[r2SCAN+rVV10] InRb₂AsTe (Pbcm): density = 4.20 g/cm3, cohesive energy Ec = 2.77 eV/atom
[r2SCAN meta-GGA] BaCaH4 (Pnma), (112) surface: surface formation energy = 0.3 J m⁻²
[QSGW with the vertex] chalcopyrite SnBeAs₂ (I-42d): fundamental gap from vertex-corrected quasiparticle self-consistent GW = 1.58 eV, smallest direct gap in vertex-corrected quasiparticle self-consistent GW = 1.85 eV
[HSE06 hybrid DFT] HgZnO2 (R-3m): theoretical smallest direct band-gap energy Eg,dir = 2.48 eV, theoretical band gap including spin-orbit coupling = 2.43 eV, density = 9.06 g/cm3, formation energy with respect to competing phases = 90 meV atom⁻¹
[r2SCAN+U] TiFeNaO₄ (Pmc2₁): density = 4.33 g/cm3, formation energy with respect to competing phases = 8 meV atom⁻¹ [measured: TiFeNaO4 (Pnma): density = 4.339 g/cm³ (X-ray density, X-ray diffraction)]
[r2SCAN meta-GGA] TiGe3Si8N16 (Pm), (100) surface (remark: may be polar): surface formation energy = 2.1 J m⁻²
[r2SCAN+rVV10] Rb2NaInBi2 (Ibam): shear modulus μ = 10 GPa, Young's modulus E = 24 GPa
[HSE06 hybrid DFT] anti-K2NiF4-type Ca₄P₂O: theoretical smallest direct band-gap energy Eg,dir = 2.29 eV
[r2SCAN+rVV10] MoB₆O₁₂ (R-3): formation energy from the elements = -2.4 eV/atom
[HSEsol] silver sulphide (Ag₂S) (Cmcm): theoretical E_gap = 2.0 eV [measured: Ag2S (low-temperature monoclinic, P21/c): band gap = 1.0 eV (298 K)]
[r2SCAN meta-GGA] Sn₂Cu₂Nb₃ (P4/mmm): shear modulus μ = 35 GPa, Young's modulus E = 95 GPa
[r2SCAN meta-GGA] RhLa₃C₄ (C2/m): theoretical E_gap = 0.0 eV
[r2SCAN+U] CrLiK₂F₆ (Fm-3m): average surface energy of the equilibrium crystal shape = 0.50 J m⁻², fraction of the Wulff shape covered by the predominant {hkl} family = 58 %, equilibrium morphology flatness = 1, crystal elongation from the Wulff construction = 1, sphericity of the Wulff shape = 0.94, formation energy of a 5 nm nanoparticle = -3.132 eV/atom
[r2SCAN meta-GGA] NiTbGe (I4₁md): bulk modulus B = 112 GPa
[r2SCAN meta-GGA] NdSmAl2O6 (R32), (11-20) surface: surface formation energy = 1.6 J m⁻²
[r2SCAN meta-GGA] Cu₂Ni₃Hf (R3m): vF (rms) = 3.47 10⁵ m/s